First-principles data

NiIr7 in I4/mmm by SG4 (remark: without LO-TO splitting) -> highest zone-center phonon 215 cm-1